Computed values

Formula, Case, Functional, Remark, IP_vert [eV], Adiabatic ionization energy (rearranged cation) [eV], EA_vert [eV], Adiabatic electron affinity EA_ad [eV], Vertical detachment energy (VDE) of the anion [eV]
gaseous TiCpH2, name: (cyclopentadienyl)dihydridotitanium, ωB97M-V//ωB97X-D3(BJ), not checked against measurements, 7.57, 6.36, 0.69, 0.98, 1.14